Calculated properties

Calculations on the aqueous cleavage of the Si-N bond of Si(NH2)3-NH2 (a cluster model of silicon nitride) by OH⁻ (4 further explicit waters, etchant at 1 mol/L, associative path) with PBE0-D3(BJ)/SMD//B3LYP-D4 (remark: this method missed its lab check; the change with temperature is unreliable; ωB97M-V's Si-N barriers are far below those from measured etch rates) yield a log10 of the Eyring rate constant per bond (s⁻¹) at 80 °C and 1 M etchant of 2.0. Calculations on interstitial Ni in alpha-quartz GeO2 in P3121 with DD-RSH-CAM yield a closest nickel–oxygen distance, charge state +4 of 1.98 Å, a closest nickel–oxygen distance, charge state +3 of 2.05 Å, a closest nickel–oxygen distance, charge state +2 of 1.99 Å, a closest nickel–oxygen distance, charge state +1 of 2.07 Å, a closest nickel–oxygen distance, charge state 0 of 1.90 Å and a closest nickel–oxygen distance, charge state -1 of 2.04 Å. Calculations on an O atom (bonded to 3 In and 1 Zn; 3.72 Å from the defect) at interstitial H (charge +1; as a hydroxyl; nearest metals Zn at 2.4 Å, In at 2.5 Å, Zn at 2.5 Å, In at 2.9 Å and Zn at 3.1 Å) in amorphous In-Zn-O with In:Zn = 2:1 with DFT-r2SCAN (remark: such values missed their lab check; a learned potential made the glass) yield a NQCC C_Q for ¹⁷O of -1.97 MHz and an electric field gradient asymmetry parameter of 0.70. With TASK on r²SCAN geometries, we obtain for AlAs (F-43m) with S on 1.56% of the As sites (3.4×10²⁰ cm⁻³) (periodic array of neutral dopants, at the undoped r2SCAN lattice, no spin-orbit coupling) (remark: not checked against measurements) a dopant scattering strength for electrons 0.00 eV from the band edge at scattering vector 1.11 Å⁻¹, as rms matrix element times cell volume of 49 eV Å³. With harmonic transition-state theory on r²SCAN+rVV10//rev-vdW-DF2, we obtain for the elementary step AlHF₂* → AlF₂* + H* at the Al/Ru-terminated (110) surface of RuAl (remark: the same calculation in rev-vdW-DF2 missed its lab check on barriers; the slab's lower magnetic state isn't used) a decadic logarithm of the forward rate coefficient in s⁻¹ at 200 °C of 11.6, a decadic logarithm of the forward rate coefficient in s⁻¹ at 300 °C of 11.9, a decadic logarithm of the forward rate coefficient in s⁻¹ at 400 °C of 12.2 and a log₁₀ of the surface reaction probability per collision from the gas phase at 300 °C of 0.0. With LAK with a full core hole on r²SCAN geometries, we obtain for an O atom (of a hydroxyl; neighbours In at 2.20 Å (which has 5 O), In at 2.22 Å (5 O), In at 2.40 Å (6 O); H at 1.003 Å; 1.0 Å from the defect) at interstitial H (charge +1; as a hydroxyl; nearest metals In at 2.6 Å, Ga at 2.7 Å, In at 2.7 Å, In at 2.8 Å and In at 2.8 Å) in amorphous indium gallium zinc oxide with an atomic ratio of In:Ga:Zn = 3:1:1 (remark: such values missed their lab check; a learned potential made the glass) a change in oxygen K-edge X-ray absorption onset energy from that of the same atom without the defect of 1.55 eV and a shift of the intensity-weighted mean energy of the O K-edge absorption vs. the same atom with the defect absent of 0.88 eV. With DFT-r2SCAN, we obtain for interstitial C near the interface of SiO2 on the polar faces of 4H-SiC (2.1 Å into the amorphous SiO2 from interface 1, the Si face, (0001), of 4H-SiC against SiO2, bonded to 1 O at charge +2, bonded to 1 H + 1 O + 1 Si at charge -1) (remark: one site in one model; a metastable level in HSE06; its rebonding leaves an atom further out short of a bond; the defect moves or rebonds away from this site; its depth differs with its charge; the same calculation in HSE06 missed its lab check) a +2/+1 CTL referenced to the 4H-SiC VBM of 1.08 eV. With DFT-r2SCAN, we obtain for an ordered alloy with Sc on 1 of 4 Ga sites in gallium mononitride in P6₃mc, No. 186 (wurtzite phase, neutral P3m1 Ga₃ScN₄ cell with complete (0001) layers of Sc, sheared on the (10-10) plane in the [-12-10] direction, remaining stresses relaxed to zero) (remark: a metastable form, as the cell has a lower one with no load) a true shear stress τ at γ = 1.4% of 1.33 GPa, a true shear stress τ at γ = 3.5% of 3.29 GPa, a true shear stress τ at γ = 7% of 6.36 GPa, a true shear stress τ at γ = 10.5% of 9.06 GPa, a true shear stress τ at γ = 14% of 11.2 GPa and a true shear stress τ at γ = 17.5% of 12.8 GPa. With DD-PBE0 on HSE06 geometries, we obtain for the Y-Mg pair (Y_Al–Mg_Al) in alpha-aluminum(III) oxide (charge 0, spin 1/2, about C1 symmetry, nucleus: Mg with 6 O at 1.90 to 2.30 Å, part of the defect, 2.3 Å from the atom with the most spin) (remark: the isotropic part lacks core polarization) a ²⁵Mg isotropic hyperfine coupling constant of 3.33 MHz and an axial component b of the ²⁵Mg hyperfine tensor (A∥ = A_iso + 2b) of -0.15 MHz. With DFT-HSE06, we obtain for the P-Be pair (P_Si–Be_Si) in 4H-carborundum in P6₃mc, No. 186 (4H polytype, charge 0, spin 1/2, on the hexagonal site of Si and the quasi-cubic site of Si, about C1 symmetry, nucleus: C with 3 Si at 1.86 Å, with the most spin) a ¹³C Fermi contact term a of 70.3 MHz, an anisotropic ¹³C HFC A_aniso (A∥ = A_iso + 2A_aniso) of 52.0 MHz, a spin density integrated over the atom's Voronoi cell of 0.570 electrons, a spin-up minus spin-down s occupation in the atom's PAW sphere of 0.020 electrons and a p-projected spin magnetization within the atom's PAW sphere of 0.294 electrons. With r²SCAN on r²SCAN+rVV10 geometries, we obtain for a Hf atom (in C6H17HfN2O; bonded to O and 2 N, and to 3 O of the surface) of the adsorbed product of the step O-Hf(NEtMe)3* + H2O → O-Hf(NEtMe)2(OH)* + HNEtMe (earlier: Hf(NEtMe)4 binds at O-H and loses NEtMe as HNEtMe) on amorphous InGaZnO₄ surface with OH at an areal density of 6.9 nm⁻² (at a coverage of 0.86/nm²) (remark: one small patch, and a learned potential made the glass; the surface is metastable, as it has a lower form; the product may have lower forms) a ground-state Bader charge of Hf of 2.57 e, a Bader charge of Hf with the core hole (hole charge included) of 2.66 e and a Bader electrons gained by the adsorbate upon core-hole creation (overestimates the charge transfer) of 0.35. With DFT-r2SCAN, we obtain for gallium(III) antimonide in F-43m, No. 216 (tensile loading in the [110] direction, uniaxial stress state) a true tensile stress at 25% strain of 9.39 GPa and a true tensile stress at 27.5% strain of 9.20 GPa. With ωB97M-V/SMD//B3LYP-D4, we obtain for the second intermediate in the aqueous cleavage of the Si-O bond of SiF3-OSiH3 (a cluster model of SiO2) by acid hydrolysis with H3O⁺ (6 further explicit waters, etchant at 1 mol/L, associative path; at this point: adduct) a Si(central)–O(leaving) Wiberg index of 0.65, an IAO net charge q(Si) of the central atom of 2.01 e and an intrinsic atomic orbital (IAO) charge of the departing oxygen of -1.00 e. With ωB97X-D3(BJ), we obtain for the reactant complex of the gas-phase ligand exchange TaHI4 + BH3 → TaH2I3 + BH2I (singlet) an entropy with respect to the infinitely separated reactants (298 K, 1 bar) of -167.9 J/(mol K), a bond length d_Ta–B of the additional bond between the two reacting species of 2.20 Å, a MBO of the extra Ta–B bond between the two reactants of 0.69, a bond length d_Ta–H of the additional bond between the two reacting species of 1.99 Å, a MBO of the extra Ta–H bond between the two reactants of 0.33 and a bond length d_H–B of the additional bond between the two reacting species of 1.26 Å. Calculations on the reaction MoH2(Cp)* → MoH2* + (Cp)* on Mo/Si-terminated tetragonal MoSi2(110) with harmonic transition-state theory on rev-vdW-DF2 (remark: this method missed its lab check on barriers) yield a decadic logarithm of the forward rate coefficient in s⁻¹ at 200 °C of -6.2, a decadic logarithm of the forward rate coefficient in s⁻¹ at 300 °C of -2.6, a decadic logarithm of the forward rate coefficient in s⁻¹ at 400 °C of -0.1 and a log10 of the backward rate constant in site⁻¹ s⁻¹ at 300 °C and unit coverages of 9.1. With ωB97M-V/SMD//B3LYP-D4 with no outer waters, we obtain for the aqueous conversion of [Zr(C4H3O6)(OH)2(H2O)2]⁻ (distorted pentagonal bipyramidal, singlet, ligand bound by 1 alcohol O, 1 alcohol OH and 1 carboxyl O, protonated at coordinated alcohol O) to [Zr(C4H3O6)(OH)2(H2O)]⁻ (octahedral, singlet, ligand bound by 1 alcohol O and 2 carboxyl O, protonated at alcohol O) (balanced by liquid water; ligand, in any protonation state: L-tartrate) (remark: not checked against measurements) a ΔG°(25 °C) of -19.4 kJ/mol. Calculations on wz-Al₀.₇₅Sc₀.₂₅N containing compensating V_cation (2.08% of cation sites) and V_N (2.08% of N sites) (cell relaxed to zero stress, single Al₃₅Sc₁₂N₄₇ SQS, lowest-energy polarization inversion path found with no imposed uniformity, 48 f.u.) with DFT-r2SCAN (remark: not checked against measurements) yield an energy barrier for polarization reversal of 54.1 meV per formula unit. Calculations on substitutional Au on the Al site (Au_Al) in ordered AlSb₀.₇₅As₀.₂₅ in P-43m, No. 215 (atomically ordered alloy) with r²SCAN+rVV10 yield a Bader charge on Au for defect charge state q = +1 of -0.42 e, a Bader charge on Au for defect charge state q = -1 of -0.48 e and a Bader charge on Au for defect charge state q = -2 of -0.50 e. Calculations on CH₃C(CH)O* on Al-terminated NiAl(100) with rev-vdW-DF2 yield a net QTAIM charge on the adsorbate of -1.65 e, a ΔΦ upon adsorption (1 adsorbate per 1.0 nm²) of -0.51 eV and a harmonic ν_max of the adsorbate of 3055 cm⁻¹. Calculations on the etch step CF4(g) → CF3 (on 1 O and 1 Sr) + F (on 4 Sr and 1 Ti), with the surface's Ti-O, Sr-O and Sr-O parted (CF4 breaking its C-F bond) on bare SrO-terminated tetragonal SrTiO₃(001) (1.21 nm² supercell) with HSE06-D3(BJ)//r²SCAN+rVV10 (remark: not checked against measurements) yield an activation energy from the adsorbed state of 1.80 eV, a relative energy of the transition state, with the separated reactants as zero of 1.53 eV, a reverse barrier of 4.77 eV and a maximum energy climb along the reaction path, from any state to a later one of 1.80 eV. Calculations on an O atom (neighbours In at 2.18 Å (which has 6 O), In at 2.19 Å (5 O), In at 2.21 Å (5 O), In at 2.36 Å (5 O); 3.35 Å from the defect) at an O vacancy holding one H (charge +1; as H on metal; the missing O was bonded to 1 In and 2 Zn; nearest metals Zn at 1.8 Å, Zn at 1.9 Å, In at 2.0 Å, In at 3.2 Å and In at 3.7 Å) in amorphous In-Zn-O with In:Zn = 5:1 with r²SCAN ΔSCF (remark: not checked against measurements; a learned potential made the glass; without the cell's charged background, about 0.2 eV higher per unit of positive charge) yield an O 1s core-level binding energy shift relative to the O average in the defect-free film of 0.30 eV. Calculations on a Ga atom (bonded to 5 O; 2.80 Å from the defect) at an O vacancy holding two H (charge +2; as one H on metal and a hydroxyl; the missing O was bonded to 2 Ga and 1 Zn; nearest metals Ga at 1.8 Å, Ga at 2.1 Å, Zn at 2.5 Å, Ga at 2.9 Å and Ga at 3.1 Å) in amorphous Ga-Zn-O with Ga:Zn = 5:1 with DFT-r2SCAN (remark: such values missed their lab check; a learned potential made the glass) yield a nuclear quadrupole coupling constant C_Q of ⁷¹Ga of 22.4 MHz and an electric field gradient asymmetry parameter of 0.85. Calculations on the aqueous conversion of [ReO3(C3H3O4)(H2O)2] (distorted octahedral, singlet, ligand bound by 1 carboxyl O, protonated at carboxyl O) to [ReO3(C3H4O4)(OH)] (trigonal bipyramidal, singlet, ligand bound by 1 carboxyl O, protonated at carboxyl O ×2) (balanced by liquid water; ligand, in any protonation state: malonate) with LC-ωPBE-D3(BJ)/SMD//B3LYP-D4 with no outer waters (remark: not checked against measurements) yield a ΔG°(25 °C) of -10.8 kJ/mol. With rev-vdW-DF2//r²SCAN+rVV10, we obtain for the reaction Ni* + 2 Cl* + 2 CH3COOH(g) → Ni vacancy + Ni(CH3COO)2(g) + 2 HCl(g) at a top Ni atom (originally bonded to 5 Cl) on NiCl₂(10-14) surface (1.44 nm² supercell) (remark: r2SCAN+rVV10 missed its lab check on which materials etch; a structure isn't fully relaxed; another spin state is close in energy) an overall reaction energy per removed atom of 2.70 eV. With r²SCAN molecular dynamics, we obtain for the recoil ejection of Cl from the surface of amorphous HfO2 with 6.7 OH per nm², then modified (added HCl: 0.8 per nm²) (6.928 eV primary knock-on atom Cl, 1.27 Å deeper than the outermost atom, 1 Cl–Hf bond to the slab, directed along the normal toward vacuum, 1.19 nm² cell, 0 K, one simulation) (remark: a learned potential made the glass) an atomic-sphere magnetic moment of the Cl at t = 8.7 fs of 0.00 μB, an atomic-sphere magnetic moment of the Cl at t = 17.7 fs of 0.00 μB, an atomic-sphere magnetic moment of the Cl at t = 26.7 fs of 0.00 μB, an atomic-sphere magnetic moment of the Cl at t = 35.7 fs of 0.00 μB, an atomic-sphere magnetic moment of the Cl at t = 46.2 fs of 0.00 μB and an atomic-sphere magnetic moment of the Cl at t = 56.7 fs of 0.00 μB. Calculations on Te on O's site in bixbyite In2O3 in Ia-3 (net spin 0 μB at charge +2 and 1 μB at charge +1) with DD-r²SCAN + one-dimensional multiphonon theory with HSE06 coupling (remark: one charge is never the lowest (negative U); from an extrapolated curve; other routes probably dominate; such values missed their lab check badly, and real capture can be far faster) yield a direct NMP electron capture cross section, 300 K, charge state +2 of 2.1e-15 cm². Calculations on the gas-phase protolysis MoO(OH)2Cl2 + H2O → MoO(OH)3Cl + HCl with ωB97X-D3(BJ) yield a ΔSr(T = 298 K, P = 1 bar) of 0.0 J/(mol K) and a ZPE contribution to the enthalpy of reaction of -8.0 kJ/mol. With r²SCAN+rVV10//rev-vdW-DF2, we obtain for Ru(acac)2(CO)2 adsorbed on Ru(10-15) precovered with 5.9 NH per nm² (1.69 nm² cell, acac: acetylacetonate) (remark: the same calculation in rev-vdW-DF2 missed its lab check on clean surfaces; an adsorbed state may be short-lived; the search may have missed a lower arrangement of the layer) an adsorption energy penalty vs. the clean surface (positive = weaker binding) of 1.46 eV. Calculations on chd adsorbed on Mo(110) precovered with 10.7 F per nm² (1.12 nm² cell, chd: 1,3-cyclohexadiene) with rev-vdW-DF2 (remark: this method missed its lab check on clean surfaces; the layer rearranges into a higher form than its reference, and a lower one may exist; the layer has a lower arrangement that the search missed) yield an Ead (negative = bound) of -2.22 eV and an adsorption energy penalty vs. the clean surface (positive = weaker binding) of 0.45 eV. Calculations on an O atom (neighbours In at 2.09 Å (which has 4 O), In at 2.12 Å (5 O), Zn at 2.17 Å (4 O), In at 2.18 Å (5 O); 2.32 Å from the defect) at an O vacancy (charge +2; the missing O was bonded to 2 In, 1 Ga and 1 Zn; nearest metals Ga at 2.1 Å, Zn at 2.4 Å, In at 2.4 Å, In at 2.7 Å and Ga at 3.0 Å) in amorphous In-Ga-Zn oxide (In:Ga:Zn = 2:1:2) with LAK on r²SCAN geometries (remark: such values missed their lab check; a learned potential made the glass; includes a lasting rearrangement of the glass) yield a NQCC C_Q for ¹⁷O of 1.27 MHz and an electric field gradient asymmetry parameter of 0.78. Calculations on the SiF₃-Ge(SiH₃)₃ + CH3C(O)OOH reaction in water (Si-Ge bond oxidation, cluster model of SiGe) (3 extra explicit H2O, [etchant] = 1 M, multistep oxidation, not the lowest path found) with r²SCAN-D4/SMD//B3LYP-D4 (remark: this method missed its lab check; ωB97M-V's barriers for Ge and SiGe are far above those from measured etch rates) yield an overall free-energy barrier ΔG‡ (25 °C, largest climb from the reactants or any earlier minimum) of 25.4 kJ/mol. Calculations on Sn migration by the vacancy mechanism in Mo2C in Pbcn (on Mo's site, paired with a vacancy of Mo, axes a < c < b) with DFT-r2SCAN (remark: not checked against measurements; the host rearranges differently round the pair and the lone vacancy) yield a solute–vacancy binding energy (positive = attractive) of 1.49 eV.